Simulation summary

Within r2SCAN, CaAuInGa in C2/m is found to have a shortest distance between two atoms of 2.683 Å.
Within PBEsol, monoclinic Fe4B3 in C2/c, monoclinic is found to have a shortest distance between two atoms of 1.816 Å.
The (001) surface of RbIF in I4/mmm (10.3 Å film) was studied in r2SCAN (remark: doubtful), where its shortest distance between two atoms equals 2.699 Å.
Within r2SCAN, monoclinic Cu3Pd2Y2 in C2/m, monoclinic is found to have a shortest distance between two atoms of 2.519 Å.
monoclinic SnIn2Br2I2 in C2/m, monoclinic was studied in HSE06, where its shortest distance between two atoms equals 3.009 Å.
Within PBEsol, monoclinic Sn3AuSb in P2_1/c, monoclinic is found to have a shortest distance between two atoms of 2.732 Å.
monoclinic Pb3SSeTe in C2/m, monoclinic was studied in HSE06, where its shortest distance between two atoms equals 2.889 Å.
Within PBEsol, monoclinic BiLaO3 in P2_1/c, monoclinic is found to have a shortest distance between two atoms of 2.195 Å.
PbTiO3 in C2/m was studied in r2SCAN, where its shortest distance between two atoms equals 1.816 Å.
Within HSE06, monoclinic NiZr2S4 in Cm, monoclinic is found to have a shortest distance between two atoms of 2.188 Å.
monoclinic SnCr2Ag2S6 in C2/m, monoclinic was studied in r2SCAN, where its shortest distance between two atoms equals 2.349 Å.
monoclinic Sn2Ag3Au4 in C2/m, monoclinic was studied in r2SCAN, where its shortest distance between two atoms equals 2.859 Å.
Within r2SCAN, monoclinic Cu2AgAu2Pd2 in C2/m, monoclinic is found to have a shortest distance between two atoms of 2.632 Å.
monoclinic AlIn3N3P in Cm, monoclinic was studied in r2SCAN, where its shortest distance between two atoms equals 1.888 Å.
Within r2SCAN, monoclinic Nb9Ta2 in C2/m, monoclinic is found to have a shortest distance between two atoms of 2.831 Å.
monoclinic V3Ti2C4 in C2/m, monoclinic was studied in r2SCAN, where its shortest distance between two atoms equals 1.969 Å.
monoclinic In2Cu3Pd4 in C2/m, monoclinic was studied in r2SCAN, where its shortest distance between two atoms equals 2.491 Å.
CsMgTlTe2 in C2/m was studied in PBEsol, where its shortest distance between two atoms equals 2.813 Å.
monoclinic Ga2InPSb2 in Cm, monoclinic was studied in HSE06, where its shortest distance between two atoms equals 2.368 Å.
Within HSE06, Ba2CaAg2S4 in C2/m is found to have a shortest distance between two atoms of 2.540 Å.
Within HSE06, monoclinic CaRbBrI2 in P2_1/m, monoclinic is found to have a shortest distance between two atoms of 2.781 Å.
Hf2NiGe2 in C2/m was studied in r2SCAN, where its shortest distance between two atoms equals 2.300 Å.
monoclinic AgAu8Pd2 in C2/m, monoclinic was studied in r2SCAN, where its shortest distance between two atoms equals 2.830 Å.
Within HSE06, Cd3Hg2Se2Te3 in Cm is found to have a shortest distance between two atoms of 2.661 Å.
Within r2SCAN, monoclinic InTeS in P2_1/c, monoclinic is found to have a shortest distance between two atoms of 2.576 Å.
monoclinic ZnMgSi2O6 in C2/c, monoclinic was studied in HSE06, where its shortest distance between two atoms equals 1.612 Å.
Within r2SCAN, Ni3In4 in C2/m is found to have a shortest distance between two atoms of 2.581 Å.
Within r2SCAN, CoSb2-type IrN2 is found to have a shortest distance between two atoms of 1.425 Å.
Within r2SCAN, monoclinic Sn3InPt2Sr2 in Cm, monoclinic is found to have a shortest distance between two atoms of 2.766 Å.
Within r2SCAN, SrCa4Ag2 in P21/m is found to have a shortest distance between two atoms of 3.074 Å.
monoclinic Sc6SiSe5 in C2/m, monoclinic was studied in r2SCAN, where its shortest distance between two atoms equals 2.593 Å.
Within HSE06, CsVCl6 in C2/m is found to have a shortest distance between two atoms of 2.224 Å.